First-principles data

We ran PBEsol on W4N3 [I4/mmm] and found that its energy of formation is -0.1 eV/atom.
When Hf3SiO8 [Pmmm] is calculated with PBEsol, the energy of formation is -3.1 eV/atom.
When InAlN2 [Pna21] is calculated with PBEsol, the energy of formation is -0.7 eV/atom.
We ran PBEsol on FeCrLa2O6 [R-3] (remark: doubtful) and found that its energy of formation is -2.6 eV/atom.
When PbSnCs2Cl6 [P4/mmm] is calculated with r2SCAN+D3(BJ) (remark: doubtful: it includes the strain energy of another functional's geometry), the energy of formation is -1.7 eV/atom.
When Zr2CaSrO6 [P4/mmm] is calculated with LDA (remark: doubtful: it includes the strain energy of another functional's geometry), the energy of formation is -3.6 eV/atom.
When Al2GaB2N5 [R3m] is calculated with r2SCAN, the energy of formation is -0.9 eV/atom.
When Sr2TeO5 [C2/c] is calculated with SevenNet-0 (machine-learned potential), the energy of formation is -2.2 eV/atom.